Computed values

At the B2GP-PLYP-D3(BJ)//ωB97X-D3(BJ) level, gaseous Cu(hfac) (name: (hexafluoroacetylacetonato)copper) (remark: not checked against measurements) shows an EA_v of 0.85 eV, an adiabatic EA of 1.46 eV and a vertical electron detachment energy of the anion of 1.79 eV.
According to ωB97M-V//ωB97X-D3(BJ), gaseous HfCl(NH3) (name: amminechlorohafnium) (remark: not checked against measurements) has an EA_v of 0.03 eV.